Computed values

Within PET-OMAD-S (machine-learned potential), Ti3WN6 (Cmc21) is found to have a formation energy of -1.07 eV per atom.